DFT results

According to DFT-PBEsol, a neutral Na interstitial in RbNaF2 (space group No. 166) (28-atom supercell) has a calculated largest energy gap near the Fermi level of 5.510 eV and a calculated HOMO-LUMO energy gap ΔEHL of 0.000 eV.